{"formula": "Pb₂SnSe₃", "sg": "#164", "case": "(112̄0) surface, 8.6 Å thick", "xc": "DFT (r2SCAN)", "VBM depth below vacuum [eV]": 4.53}
{"formula": "PbCl2-type barium chloride", "case": "(001) surface, 9.4 Å thick", "xc": "DFT (r2SCAN)", "VBM depth below vacuum [eV]": 7.18}
{"formula": "Cd₂SSe", "sg": "#156", "case": "(112̄0) surface, 8.6 Å thick", "xc": "hybrid DFT (HSE06)", "VBM depth below vacuum [eV]": 6.58}
{"formula": "thortveitite-type indium germanate", "sg": "#12", "case": "(110) surface, 10.6 Å thick", "xc": "HSE06@PBE", "VBM depth below vacuum [eV]": 8.80}